Calculated properties

## Sn2Sc2Te5 (space group P-3m1)
rVV10 results
lowest ω_opt(Γ) (< 0 if imaginary): 31.94 cm⁻¹

## Al9Nb2Ti (space group Fmmm)
PET-MAD-S 1.6 (machine-learned potential) results
remark: without LO-TO splitting
highest-frequency Γ mode without LO–TO splitting: 366 cm⁻¹

## Al2ZnNiCa (space group I4mm)
HISS results
theoretical Eg: 0.00 eV

## Sn2Zn3CdO8 (space group R-3m)
PET-OMAD-S (machine-learned potential) results
volume per atom: 12.1 Å³/atom